DFT results

compound & system & functional & remark & formation-energy standard deviation over sites, Fermi level set at the VBM, charge +2 [eV] \\
\hline
self-trapped holes (a peroxide at charge +2) in amorphous InGaZnO4 of low density (5.53 g/cm³) & Fermi level at the conduction band minimum, against the perfect film & HISS & a learned potential made the glass; not checked against measurements, and a related check on crystals missed & 0.47 \\